{"formula": "LaNiO3", "sg": "R-3c", "case": "Ti substituting for Ni, 1 in 8", "xc": "HSE06 hybrid DFT", "remark": "doubtful", "M_tot per cell [μ_B]": 4, "maximum local spin moment [μ_B]": 1.611}